## α-Al2O3, lead-on-aluminum substitution (Pb_Al), N↑ − N↓ equivalent to 1 μB at q = 0 and 0 μB at q = -1
r2SCAN results
total mass-weighted distortion ΔQ (0/-1): 2.26 amu^½ Å
largest single-atom relaxation between charge states 0 and -1: 0.13 Å